First-principles data

| crystal | symmetry | case | theory | remark | result |
|---|---|---|---|---|---|
| Sc2SbAsSTe5 | - | sheet | hybrid DFT (HSE06) | doubtful: it includes the strain energy of another functional's geometry | energy of mixing from Sc2Sb2STe5 and Sc2As2STe5 as such sheets 7.193 meV/atom |
| NbW | Cmmm | (010) surface, 9.1 Å film | hybrid DFT (HSE06) | - | density of states within about 0.2 eV of the Fermi level 0.605 states/eV per atom |
| orthorhombic NiPrGe₂ | Cmcm | (001) facet, 4.2-Å-thick slab | DFT-PBEsol | - | work function 3.99 eV |
| tetragonal Ga₂Ru₂LaB | P4/mmm | neutral gallium antisite on the boron site, 24-site supercell | hybrid DFT (HSE06) | - | density of states within about 0.4 eV of the Fermi level 0.228 states/eV per atom |
| trigonal GeSi₅C₅Sn | P3 | vanadium atom occupying a silicon lattice site (site 1 of 3), 1 out of 15 | DFT (r2SCAN) | - | substitution energy 1.33 eV |
| Mg4Zn3O7 | R3 | - | DD-PBE0 | - | computed widest gap near the Fermi level 5.121 eV; computed gap between filled and empty levels 5.121 eV |
| MgZnO2 | I-42d | neutral Mg vacancy, under +0.75% of biaxial strain in the (001) plane, 32-atom cell | DFT (LDA) | - | net spin moment of the cell 2 μB; largest spin moment on one atom 0.351 μB |
| orthorhombic MnBaN₃ | Cmcm | - | DFT-PBEsol | - | density of states within about 0.2 eV of the Fermi level 0.454 states/eV per atom |
| tetragonal Nb₈N | P4₂/mnm | tantalum atom occupying a niobium lattice site (14-fold site), 1 out of 32 | DFT (r2SCAN) | - | lattice constant a 9.604 Å; lattice constant c 3.263 Å; mean distance from the doped site to its nearest neighbour 2.068 Å; change in volume per atom 0.006 % |
| MgLa2SiO6 | I4/m | (100) surface, 5.4 Å film | hybrid DFT (HSE06) | - | electron affinity 1.48 eV |
| WPt3 | P63/mmc | (0001) surface, 9.2 Å film | DFT (r2SCAN) | - | mean distance to the nearest neighbour 2.686 Å; distance between the film's outermost nuclei 6.929 Å; shortest distance between two atoms 2.670 Å |
| Cu2GaBSeS3 | Cc | - | PET-MAD-S 1.6 (machine-learned potential) | - | transverse speed of sound in a polycrystal 2.898 km/s; elastic Debye temperature 374.0 K |
| orthorhombic VTaGe | Pnma | (010) facet, 3.4-Å-thick slab | PBEsol+DMFT | - | computed band gap 0.00 eV |
| FeSi-type ruthenium monosilicide | - | molybdenum atom occupying a silicon lattice site, 1 out of 16 | hybrid DFT (HSE06) | doubtful: it includes the strain energy of another functional's geometry | substitution energy 3.08 eV |
| orthorhombic Al₆CoRh₃Ru₂ | Fmmm | germanium atom occupying an aluminum lattice site (next to 4 Rh and 4 Ru), 1 out of 12 | DFT-PBEsol | doubtful: the average over energy may be far from the value at the Fermi level itself, and can even change the other way | density of states within about 0.4 eV of the Fermi level 0.257 states/eV per atom |
| orthorhombic Au₃Nb₁₃ | Pmmm | neutral gold antisite on the niobium site (site 3 of 6), 32-site supercell | optPBE-vdW | - | density of states within about 0.4 eV of the Fermi level 1.033 states/eV per atom |